{"formula": "CuCd₂As₂O₈", "sg": "No. 2", "xc": "r²SCAN+rVV10", "magnetic moment [μB/atom]": 0.08}
{"formula": "Sm₂Rh₆BC", "sg": "No. 225", "xc": "DFT-HSE06", "magnetic moment [μB/atom]": 0.94}
{"formula": "FrIrF₆", "sg": "No. 148", "xc": "rev-vdW-DF2", "magnetic moment [μB/atom]": 0.25}
{"formula": "CrIr₂", "sg": "No. 12", "xc": "vdW-DF-cx", "magnetic moment [μB/atom]": 0.00}
{"formula": "Mn2As", "sg": "P4/nmm", "case": "on the lattice of Mn2Sb", "xc": "PBEsol+SOC", "magnetic moment [μB/atom]": 1.77}
{"formula": "WV₂C₃", "sg": "No. 38", "xc": "r²SCAN+rVV10", "magnetic moment [μB/atom]": 0.23}
{"formula": "TaVPt₆", "sg": "No. 65", "xc": "HSE12s", "magnetic moment [μB/atom]": 0.24}
{"formula": "MgNi₂O₃", "sg": "No. 12", "xc": "DD-r²SCANH", "magnetic moment [μB/atom]": 0.00}